* adsorbed N2 on bare Ta(110), coverage 0.81 × 10¹⁴ cm⁻², molecular state: vdW-DF2 (remark: the same calculation in r2SCAN+rVV10 missed its lab check) binding energy to the surface (negative if bound) -2.13 eV
* pristine (0001) facet of Co, ordered monolayer of the phosphonic acid C12H11O3P (R-PO(OH)2 → RPO3H* + ½ H2, R = biphenyl-4-yl), 3.17 molecules per square nanometre, with 1 in the computational cell: rev-vdW-DF2 (remark: this kind of calculation missed its lab check; such tilts were far too large) off-normal tilt of the molecular chains 47 °
* outward P diffusion at the Ni-terminated (100) surface of δ-Ni2Si, lattice setting b < a < c, 1.9 × 10¹⁴ P atoms/cm², initial state the most stable site at depth ≤ 2.15 Å, final state the most stable surface site: RPBE on rescaled rev-vdW-DF2 geometries (remark: not checked against measurements; a host atom moved far off its site; the highest saddle may be that of a move along the surface; the saddle leads to a state with a displaced host atom; not the effective barrier, as the route passes a lower minimum that would trap the atom) saddle-point energy relative to the initial site, ZPE not included 0.35 eV
* Sn-decorated (11-23)[1-100] symmetric tilt grain boundary in hcp Ru, dopant on Ru site, 1.21 dopant atoms/nm²: r²SCAN + Landauer transport (remark: this method missed its lab check on pure metals' clean boundaries; may not be converged) excess specific resistance relative to the clean boundary 0.001 fΩ m², RA product 0.651 fΩ m², mean reflection coefficient for electrons 53.1 %, area-normalised Landauer conductance, G/A 0.8167 ×10¹⁵ S/m²